Simulation summary

At the HSE06 ΔSCF on r2SCAN+rVV10 geometries level, a B atom (bonded to 3 C) of gaseous triethylborane (BEt3) (free gas-phase molecule) shows a B 1s CEBE (vs. vacuum, calibrated to one measured line) of 195.27 eV and a ΔBE(B 1s) vs. gas-phase BCl3 (reference B bonded to 3 Cl) of -4.71 eV.
At the r2SCAN meta-GGA level, Si-doped, O-deficient polar orthorhombic Pca2_1 ZrO2 with Si on 3.12% of cation sites and uncompensated vacancies on 1.56% of O sites (zero stress, single Zr31SiO63 SQS, single domain, axis 1 ∥ long axis, axis 3 ∥ P (fluorite reference)) (remark: not checked against measurements) shows a piezoelectric coefficient e33 of -1.63 C/m², a piezoelectric coefficient e31 of -1.72 C/m², a piezoelectric coefficient e32 of -1.59 C/m², a piezoelectric coefficient e15 of -0.32 C/m² and a piezoelectric coefficient e24 of 1.03 C/m².
According to r2SCAN meta-GGA, an In atom (bonded to 5 O; 2.95 Å from the defect) at interstitial H (charge -1; as H on metal; nearest metals Zn at 1.7 Å, Zn at 1.8 Å, In at 2.6 Å, In at 2.9 Å and Ga at 3.0 Å) in a-InGaZnO (In:Ga:Zn = 5:1:6) (remark: such values missed their lab check, which had only other elements; a learned potential made the glass; usually not the lowest form at this charge) has a ¹¹⁵In C_Q of 329 MHz and an EFG tensor asymmetry of 0.30.
At the GGA-PBEsol level, the B step (close-packed, with a triangular microfacet) on the N-ended (111) surface of TiN in Fm-3m (unreconstructed, one layer high, from the vicinal (221) surface with terraces 8.6 Å wide, second lowest-energy edge termination in PBEsol at midway chemical potentials, whose least coordinated atom is N with 2 neighbours, with 0.33 more N atoms per period than the crystal and its terraces would have, for the N atom with 2 neighbours within 2.53 Å) shows a displacement u_⊥ from the bulk lattice site (normal to the vicinal plane, positive outwards) of 0.02 angstrom and a mean bond strain with respect to the bulk crystal of -14.4 %.
According to LAK on r2SCAN geometries, an H atom (of a hydroxyl; nearest O at 1.011 and 1.46 Å; its O has Zn at 1.90 Å (which has 4 O), In at 2.10 Å (6 O)) at interstitial H (charge -1; as a hydroxyl; nearest metals Zn at 2.3 Å, Zn at 2.4 Å, In at 2.5 Å, In at 2.7 Å and In at 3.3 Å) in a-InGaZnO (In:Ga:Zn = 2:1:2) (remark: such values missed their lab check, which had only other elements; a learned potential made the glass; metals trap two of the electrons, and in HSE06 such forms are almost never as stable as charge +1; includes a lasting rearrangement of the glass) has a ²H quadrupolar coupling constant (C_Q) of 0.157 MHz and an EFG tensor asymmetry of 0.07.
At the RPBE//rev-vdW-DF2 level, NH2(ads) on Ir(111) with an initial acetylacetonate coverage of 1.9 per nm² (1.61 nm² cell, acac: acetylacetonate) (remark: the same calculation in rev-vdW-DF2 missed its lab check on clean surfaces; the clean surface's cell may differ in width) shows a change in adsorption energy relative to the clean surface (positive = weaker binding) of 0.09 eV.
According to r2SCAN meta-GGA, an In atom (bonded to 6 O; 3.90 Å from the defect) at an O vacancy holding one H (charge -1; as H on metal; the missing O was bonded to 4 In; nearest metals In at 1.9 Å, In at 2.1 Å, In at 2.3 Å, In at 2.6 Å and Zn at 3.1 Å) in amorphous indium zinc oxide with an atomic In:Zn ratio of 1:1 (remark: not checked against measurements; a learned potential made the glass; it may ionize in a larger cell; metals trap two of the electrons, and in HSE06 such forms are almost never as stable as charge +1; without the cell's charged background, about 0.2 eV higher per unit of positive charge; with the core hole its sign may differ) has an initial-state indium 1s core-electron binding energy minus its mean value in the film without defects of -0.33 eV and an initial-state In 1s core-level binding energy shift relative to the same atom in the defect-free structure of -0.14 eV.
According to RPBE on rescaled PBEsol geometries, decohesion between adjacent (110) planes in Fe in Im-3m (interlayer spacing 1.97 Å at the cleavage plane) (remark: not checked against measurements) has a relaxed W_sep (1×1 cell, total for the two surfaces) of 4.41 J/m^2, an unrelaxed work of separation (both surfaces combined) of 4.41 J/m^2 and an ideal cleavage strength (rigid separation, estimated at the opening where the PBEsol stress peaks) of 30.0 GPa.